First-principles data

Crystal	Space group	System	Functional	Remark	Result
Si	Fd3̄m	interstitial Cu at the perfect 60° dislocation, Burgers vector 1/2⟨110⟩, line along ⟨110⟩, glide plane (111), core structure: glide set, with a 5/7 ring and its core atoms paired along the line, one defect per 15.4 Å of line	HSE06 on r²SCAN geometries	the same calculation in r2SCAN missed its lab check	binding energy to the dislocation (positive if they attract, charge +1) 0.43 eV
GaN	P63mc	Mg on Ga's site at the threading edge (a-type) dislocation, Burgers vector 1/3⟨11-20⟩, line along [0001], glide plane (1-100), core structure: 5/7 ring, one defect per 10.4 Å of line	dielectric-dependent r²SCAN hybrid on r²SCAN geometries	the same calculation in r2SCAN missed its lab check in Si; an atom probe ranks the edge and mixed cores the other way	binding energy to the dislocation (positive if they attract, Fermi level 51% of the way up the gap, charge 0 at the core and -1 in the bulk) 1.03 eV
GaAs	F-43m	C on Ga's site at the As core of the 30° Shockley partial, Burgers vector 1/6⟨112⟩, line along ⟨110⟩, glide plane (111), core structure: glide set, with its core atoms paired along the line, one defect per 16.0 Å of line	dielectric-dependent r²SCAN hybrid on r²SCAN geometries	the same calculation in r2SCAN missed its lab check in Si	binding energy to the dislocation (positive if they attract, Fermi level at mid-gap, charge 0 at the core and +1 in the bulk) 0.61 eV
Mo	Im3̄m	scandium replacing molybdenum at the pure screw (1/2)⟨111⟩ dislocation, Burgers vector 1/2⟨111⟩, line along ⟨111⟩, one defect per 8.1 Å of line	RPBE on PBEsol geometries	the same calculation in r2SCAN missed its lab check in other metals	binding energy to the dislocation (positive if they attract) 0.19 eV